Calculated properties

Compound & System & Method & Remark & C 1s core ionization energy (relative to the vacuum level of the surface with no adsorbate, calibrated using one experimental peak) [eV] \\
\hline
bare α-Al2O3(0001) & C atom (in C4H10Ga; bonded to 2 H, C and Ga) of reacted GaEt3 (split into C4H10Ga (on Al and O) and C2H5 (on Al)), coverage 0.73 per nm² & HSE06 ΔSCF on r2SCAN+rVV10 geometries & its lab check passed, but had no case like this; other products may be lower & 289.77 \\